First-principles data

LDA gives a sheet of SnPS₃ (R3̄, rhombohedral) (number of layers: 2) a hole mass (harmonic mean over directions) of 0.486 m_e. LDA predicts that SnTiF₈ (Cmmm, orthorhombic) (remark: doubtful) has a hole mass (harmonic mean over directions) of 3.331 m_e. PBE+D3(BJ) predicts that GaInAlSe₂S (Cm, monoclinic) has a hole mass (harmonic mean over directions) of 0.352 m_e and an energy of mixing from In2GaSe2S and Al2GaSe2S in the Cm structure of -19.02 meV/atom. r²SCAN gives a sheet of Pd3P2S8 (P-3m1) (3 layers) a hole mass (harmonic mean over directions) of 1.215 m_e. rev-vdW-DF2 gives GaInSSe (R3m, rhombohedral) a hole mass (harmonic mean over directions) of 0.246 m_e. PBEsol predicts that potassium yttrium tetrafluoride (R3̄m, rhombohedral) (remark: doubtful) has a hole mass (harmonic mean over directions) of 4.214 m_e. rev-vdW-DF2 gives a sheet of MoWTe₄ (Cm, monoclinic) (1L) a hole mass (harmonic mean over directions) of 0.553 m_e. r²SCAN predicts that NaLi3I4 (Pm-3m) (remark: doubtful) has a hole mass (harmonic mean over directions) of 0.753 m_e. PW91+SOC gives Al₄AsP₃ (P4̄3m, cubic) a hole mass (harmonic mean over directions) of 0.315 m_e. PBEsol gives CsTlTiF6 (P3m1) (remark: doubtful) a hole mass (harmonic mean over directions) of 2.572 m_e. revPBE gives KRbSn2O3 (R-3m) a hole mass (harmonic mean over directions) of 0.261 m_e. r²SCAN+rVV10 predicts that In₆Se₃TeS₂ (Cm, monoclinic) has a hole mass (harmonic mean over directions) of 0.261 m_e and a highest zone-centre vibration of the computed cell of 289.0 cm⁻¹. PBE+D3(BJ) predicts that Mo₂SSe₂Te (P2₁/m, monoclinic) has a hole mass (harmonic mean over directions) of 1.141 m_e. rev-vdW-DF2 predicts that Pb₃GeSSeTe₂ (Pmm2, orthorhombic) has a hole mass (harmonic mean over directions) of 0.208 m_e. optB86b-vdW predicts that MoW₂S₃Se₃ (Cm, monoclinic) has a hole mass (harmonic mean over directions) of 0.794 m_e. PBEsol gives SnPbGeSiO8 (P2) (remark: doubtful) a hole mass (harmonic mean over directions) of 2.952 m_e. PBEsol gives Tl₃Br₂I (P6̄m2, hexagonal) a hole mass (harmonic mean over directions) of 0.295 m_e, a shear modulus (Hill average) of 5.72 GPa, a Young's modulus (Hill average) of 15.66 GPa, an elastic constant C11 of 21.28 GPa and an elastic constant C12 of 16.41 GPa. PBE+D3(BJ) gives silver(I) iodate (P6₃, hexagonal) a hole mass (harmonic mean over directions) of 2.885 m_e. mBJ gives Al₂InLuO₆ (R3, rhombohedral) a hole mass (harmonic mean over directions) of 2.843 m_e. r²SCAN+D3(BJ) predicts that silicon(IV) sulfide (P4₂/nmc, tetragonal) has a hole mass (harmonic mean over directions) of 0.974 m_e. PBE gives Rb4MoSe4 (P-43m) a hole mass (harmonic mean over directions) of 2.132 m_e and a largest spin moment on one atom of 1.449 μB. LDA gives a sheet of PbAs₂Se₂Te₂ (R3̄m, rhombohedral) (1L) a hole mass (harmonic mean over directions) of 0.204 m_e. PBE+D3(BJ) predicts that K₃RbSe₂Br₆Cl₆ (R3m, rhombohedral) (remark: doubtful) has a hole mass (harmonic mean over directions) of 1.305 m_e. PBE gives AlMg₃BS₆ (Pmn2₁, orthorhombic) (remark: doubtful) a hole mass (harmonic mean over directions) of 0.826 m_e.